an interstitial O2 in amorphous InGaZnO_x (In:Ga:Zn = 1:1:2) was studied in r2SCAN (remark: a learned potential made the glass; not checked against measurements; it may sooner change its charge at most sites; a lower hop is often missed; one hop doesn't show how mobile it is; the sites that gave a value needn't be typical), where its standard deviation over sites beside voids of the lowest single-hop barrier (charge 0, O2 moves to another place) equals 0.42 eV.
the molecular N2 interstitial defect in low-density a-InGaZnO4 (5.53 g/cc) was studied in DD-PBE0 (remark: a learned potential made the glass; not checked against measurements; a lower hop is often missed; one hop doesn't show how mobile it is), where its standard deviation over sites beside voids of the lowest single-hop barrier (charge 0, N2 moves to another place) equals 1.11 eV.
Within HSE06, an interstitial O2 in amorphous InGaZnO_x (In:Ga:Zn = 1:3:6) (remark: a learned potential made the glass; not checked against measurements; only 4 of 8 sites gave a value; it may sooner change its charge at most sites; a lower hop is often missed; one hop doesn't show how mobile it is; the sites that gave a value needn't be typical) is found to have a standard deviation over sites beside voids of the lowest single-hop barrier (charge 0, O2 moves to another place) of 0.97 eV.
Within HSE06, an interstitial N2 in amorphous InGaZnO_x (In:Ga:Zn = 3:2:1) (remark: a learned potential made the glass; not checked against measurements; a lower hop is often missed; one hop doesn't show how mobile it is) is found to have a standard deviation over sites beside voids of the lowest single-hop barrier (charge 0, N2 moves to another place) of 0.84 eV.